[r2SCAN] strontium disilicide in P4₁32, no. 213, Ge_Si, 12.5% Ge: lattice constant a = 6.566 Å, mean distance from the doped site to its 3 nearest neighbours = 2.464 Å, change in volume per atom = 1.224 %
[PBE] monoclinic zirconia, (0 1 0) surface plane, 10.5 Å film: ionization potential = 3.65 eV